rutile tin dioxide, oxygen divacancy (V_O–V_O), in the q = +2 charge state
functional: r²SCAN
remark: such values missed their lab check, which had only other elements
Sn 3d core-electron binding energy shift ΔCEBE referenced to defect-free bulk (initial-state model, mean of 2 atoms at a distance of 1.6 Å from the defect centre): 1.20 eV
Sn 3d core-electron binding energy shift ΔCEBE referenced to defect-free bulk (initial-state model, mean of 2 atoms at a distance of 3.6 Å from the defect centre): 1.08 eV